First-principles data

Calculations on the HF-mediated cleavage of the Si(CH3)2-O Si-O bond in ring Si(CH3)2O(SiH2O)3 (low-k organosilicate cluster model), in water (3 extra explicit H2O, [etchant] = 1 M, associative pathway) with LC-ωPBE-D3(BJ)/SMD//B3LYP-D4 (remark: this method missed its lab check; in ωB97M-V/SMD it lies below a neighboring minimum, so is no barrier from that side) yield a ΔG(separated reactants → TS1) for Si-F formation with 2 H transfers at 25 °C of 96.5 kJ mol⁻¹ and a ΔG‡ of TS2 (Si–O scission with 2 H transfers, 25 °C) measured from the separated reactants of 88.5 kJ mol⁻¹.
Calculations on an O atom (bonded to 4 Zn; 3.96 Å from the defect) at interstitial H (charge -1; as H on metal; nearest metals Zn at 1.7 Å, Ga at 1.9 Å, Zn at 2.1 Å, Ga at 2.4 Å and Zn at 2.9 Å) in a-In–Ga–Zn–O with cation ratio In:Ga:Zn = 1:3:6 with LAK on r2SCAN geometries (remark: such values missed their lab check; a learned potential made the glass; usually not the lowest form at this charge) yield a NQCC C_Q for ¹⁷O of 1.32 MHz.
Calculations on an In atom (bonded to 5 O and 1 H; to 5 O without the defect; 2.29 Å from the defect) at an O vacancy holding one H (charge -1; as H on metal; the missing O was bonded to 2 In and 1 Ga; nearest metals Zn at 1.6 Å, Ga at 1.7 Å, In at 2.3 Å, In at 2.5 Å and In at 3.7 Å) in a-In–Ga–Zn–O with cation ratio In:Ga:Zn = 1:2:1 with LAK on r2SCAN geometries (remark: such values missed their lab check, which had only other elements; a learned potential made the glass; metals trap two of the electrons, and in HSE06 such forms are almost never as stable as charge +1) yield a QCC C_Q for In-115 of 230 MHz.
Calculations on an O vacancy with 2 N in place of 2 O beside it near the interface of Al2SiO5 on GaN(0001) (interface 1, GaN (0001) (Ga face)/amorphous Al2SiO5, d = 0.8 Å into the Al2SiO5) with HSE06 (remark: one site in one model; a lower structure may be missing; involves a charge at which two N have bonded as N2 or its anion; the defect moves or rebonds away from this site; includes a wider rearrangement of the stack; an unsure charge correction; not checked against measurements) yield a passivation reaction energy (negative = exothermic) with N2 and O2 molecules as reservoirs, E_F at mid-gap of GaN of 7.57 eV.